First-principles data

| crystal | space group | experimental value | theory | result |
|---|---|---|---|---|
| anti-Ruddlesden-Popper Sr$_{4}$P$_{2}$O | - | - | r²SCAN | ρ 3.85 g/cm3; E$_{compound}$ − E$_{competing}$ phases -30 meV per atom; atomization energy per atom 4.18 eV/atom |
| LiMgIn2 | I4/mmm | - | r²SCAN | ρ 5.06 g/cm3; atomization energy per atom 2.27 eV/atom; density of states at the Fermi energy 0.31 per eV per atom |
| NaSbTe$_{2}$ | I4$_{1}$/amd, #141 | NaSbTe2 (cubic, Fm-3m): density 5.24 g/cm³ (X-ray density, metastable, quenched) | r2SCAN+rVV10 | ρ 5.49 g/cm3; atomization energy per atom 2.74 eV/atom; density of states at the Fermi energy 0.05 per eV per atom |
| Bi$_{3}$SCl$_{7}$ | P3m1, #156 | - | r2SCAN+rVV10 | ρ 4.57 g/cm3; E$_{compound}$ − E$_{competing}$ phases 36 meV per atom; atomization energy per atom 2.89 eV/atom |
| Y$_{2}$MgRu$_{2}$ | Immm, #71 | - | r²SCAN | ρ 6.36 g/cm3; E$_{compound}$ − E$_{competing}$ phases 20 meV per atom; atomization energy per atom 4.77 eV/atom; density of states at the Fermi energy 0.69 per eV per atom |
| ordered Ga$_{0.5}$Al$_{0.5}$ | C2/m, #12 | - | r²SCAN | ρ 4.09 g/cm3; density of states at the Fermi energy 0.141 per eV per atom |
| lithium hexafluoroarsenate | R$\bar{3}$, #148 | - | r2SCAN+rVV10 | ρ 3.70 g/cm3; E$_{compound}$ − E$_{competing}$ phases -141 meV per atom; atomization energy per atom 3.88 eV/atom |
| ScTiN$_{2}$ | I4$_{1}$/amd, #141 | - | r²SCAN | ρ 4.86 g/cm3; E$_{compound}$ − E$_{competing}$ phases 26 meV per atom; atomization energy per atom 6.61 eV/atom; density of states at the Fermi energy 0.33 per eV per atom |
| ferroelectric LiTaO3 | R3c | density 7.451 g/cm³ (trigonal, 293 K) | PBEsol | ρ 7.46 g/cm3 |
| Lu$_{3}$Al$_{2}$F$_{15}$ | P$\bar{1}$, #2 | - | r²SCAN | ρ 4.95 g/cm3; E$_{compound}$ − E$_{competing}$ phases 53 meV per atom; atomization energy per atom 5.80 eV/atom |
| CoScO$_{3}$ | R3c, #161 | - | r²SCAN | ρ 5.16 g/cm3; E$_{compound}$ − E$_{competing}$ phases 89 meV per atom; atomization energy per atom 5.96 eV/atom |
| HfTa$_{4}$N$_{3}$ | R$\bar{3}$m, #166 | - | PBE | ρ 14.95 g/cm3; E$_{compound}$ − E$_{competing}$ phases 95 meV per atom; atomization energy per atom 7.85 eV/atom; density of states at the Fermi energy 0.50 per eV per atom |